DFT results

Q: What does r2SCAN meta-GGA give for Ba₂Pd₃ZnGe₄ (space group P4̄m2, No. 115)?
A: The states at the Fermi level per eV per atom of its element (Ba 5d) is 0.49, the states at the Fermi level per eV per atom of its element (Pd 4d) is 0.29, the states at the Fermi level per eV per atom of its element (Zn 3d) is 0.016, the states at the Fermi level per eV per atom of its element (Ge 4s) is 0.050 and the states at the Fermi level per eV per atom of its element (Ge 4p) is 0.62.

Task: estimate the r2SCAN+U result for Fe₃O₂F₄ (space group Pm, No. 6).
Answer: electron mass (along b) 21 m_e, electron mass (at 8° from the normal to the ab plane) 36 m_e and electron mass (at 8° from a) 48 m_e

Task: estimate the r2SCAN meta-GGA result for FeNi₆Sb (space group P6̄m2, No. 187).
Answer: magnetisation 0.73 T and spin polarisation at Fermi level -52 %

Task: estimate the r2SCAN meta-GGA result for Ba₅Hg (space group C2/m, No. 12).
Answer: nearest neighbours (Ba–Hg) 3.53 Å and nearest neighbours (Ba–Ba) 4.04 Å

Q: What does r2SCAN+rVV10 give for C₁₂H₁₂CoN₄O₄ (space group C2/c, No. 15)?
A: The largest spin moment within a sphere is 2.57 μB.

Task: estimate the r2SCAN meta-GGA result for Sr₂ZnO₃ (space group Immm, No. 71).
Answer: electron density of states mass 0.74 m_e, effective density of conduction states at 300 K 1.6e+19 per cm³, distance to the next conduction band 2.50 eV, hole mass 2.2 m_e, hole density of states mass 4.9 m_e and effective density of valence states at 300 K 2.7e+20 per cm³

Q: What does r2SCAN meta-GGA give for HoB₁₂H₁₂ (space group C2/c, No. 15)?
A: The electron mass (along b) is 1.1 m_e, the electron mass (at 16° from the normal to the bc plane) is 1.8 m_e and the electron mass (at 16° from c) is 3.2 m_e.

Task: estimate the r2SCAN meta-GGA result for PtGeAs (space group P21/c).
Answer: shear modulus 81.4 GPa, Young's modulus 204 GPa, Poisson ratio 0.25, density 10.4 g/cm³, hydrostatic bulk modulus 136 GPa and universal anisotropy index 0.69

Q: What does r2SCAN+U give for CoGaTeO₆ (space group C2/c, No. 15)?
A: The largest spin moment within a sphere is 3.07 μB, the mean spin splitting in the top 1 eV of filled states is 0.035 eV, the mean spin splitting in the bottom 1 eV of empty states is 0.041 eV and the best other order less best altermagnet is 9.3 meV per magnetic atom.

Task: estimate the r2SCAN meta-GGA result for Ni₅Pt₆Sb (space group Immm, No. 71).
Answer: volume 14 Å³ per atom

Q: What does r2SCAN+rVV10 give for tetragonal CsAuI₃ perovskite?
A: The field gradient Vzz (Cs) is 0.22 ×10²¹ V/m², the field gradient's asymmetry (Cs) is 0.00, the quadrupole coupling size (Cs) is 0.018 MHz and the highest NQR line (Cs) is 0.004 MHz.

Q: What does r2SCAN meta-GGA give for K₂NHS₂O₇ (space group P2₁/c, No. 14)?
A: The mean Bader basin volume (K) is 20.1 Å³, the mean Bader basin volume (N) is 13.9 Å³, the mean Bader basin volume (H) is 2.9 Å³, the mean Bader basin volume (S) is 4.0 Å³ and the mean Bader basin volume (O) is 17.4 Å³.

Task: estimate the r2SCAN meta-GGA result for PdAg5Au4 (space group P4/mmm).
Answer: interband ε2 (0.5 eV) 50, interband ε2 (0.75 eV) 34, interband ε2 (1 eV) 13, interband ε2 (1.25 eV) 9.5, interband ε2 (1.5 eV) 8.0 and interband ε2 (2 eV) 5.4

Q: What does r2SCAN meta-GGA give for Na2Yb2B2TeO10 (space group P21/c)?
A: The quadrupole coupling size (B) is 2.63 MHz, the highest NQR line (B) is 1.35 MHz, the field gradient Vzz (Te) is 15.6 ×10²¹ V/m² and the field gradient's asymmetry (Te) is 0.32.

Task: estimate the r2SCAN meta-GGA result for Pd₄Zn₂InSn (space group P4/mmm, No. 123).
Answer: states at Fermi level with spin-orbit coupling 0.34 per eV per atom

Q: What does r2SCAN meta-GGA give for Zr₃N₂ (space group Immm, No. 71) (remark: metallic, and in good metals electrons carry most of the heat)?
A: The bulk over shear modulus is 1.71, the longitudinal sound speed is 7.08 km/s, the transverse sound speed is 4.06 km/s, the mean sound speed is 4.51 km/s, the Debye temperature is 549 K and the minimum lattice thermal conductivity is 1.4 W/(m K).